First-principles data

tetragonal palladium zirconium sulfide (Pd₂ZrS₄) in I4₁/a, #88; r2SCAN; density 5.67 g/cc; formation energy with respect to competing phases 33 meV atom⁻¹; crystal binding energy relative to isolated atoms 4.67 eV per atom